## GeSi2O6 [C222, No. 21], biaxially strained by -3% in the (001) plane
DFT (PBEsol) results
distance from oxygen to the furthest atom in its first coordination sphere: 1.726 Å
ε_zz (z normal to the (001) plane): 3.616 %

## Ga5InP5Sb [P3m1, No. 156]
GFN1-xTB (tight binding) results
atomic volume: 23.8 Å³ per atom

## Ge2ScGaTe5 [P3m1]
rVV10 results
E_form: -0.41 eV/atom

## TaTiO4 [R-3m, No. 166]
CHGNet 0.3.0 (machine-learned potential) results
atomic volume: 10.0 Å³ per atom

## KInP2S7 [C2], +3% biaxial strain in the (010) plane
DFT (PBEsol) results
electron effective mass: 1.20 mₑ

## Sn4SSe2Te [Pm, No. 6]
HSE06 hybrid DFT results
computed minimum vertical band gap: 1.097 eV

## CdZnSe2 [P3m1]
PET-OMat-S (machine-learned potential) results
G_Hill: 19.22 GPa
E_VRH: 50.93 GPa
C11: 72.71 GPa
C12: 37.13 GPa
C13: 31.73 GPa
C33: 91.26 GPa

## Sn4S5Se3 [Cm, No. 8]
MACE-MPA-0+D3(BJ) (machine-learned potential) results
B_0: 36 GPa